Computed values

With r²SCAN, we obtain for titanium diffusing by the vacancy mechanism in Nb4N3 (niobium nitride) (space group I4/mmm, #139) (on the Nb sublattice, in a pair with one Nb vacancy) (remark: not checked against measurements; activation energies built on it missed their lab check) a migration barrier (within the (001) plane) of 3.55 eV, a upper bound on the migration barrier (in all three dimensions) of 4.22 eV and a top of the highest hop in which the guest moves (above the lowest guest-vacancy pair) of 3.55 eV.